{"compound": "C3 Ti2 W2", "space_group": "C2/m", "method": "r2SCAN, from the optical spectrum", "Drude plasma energy ħω_p [eV]": 4.12}
{"compound": "Al1 Y1 Zn11", "space_group": "C2/m", "method": "DFT-r2SCAN", "mean atomic volume [A^3/atom]": 15.3}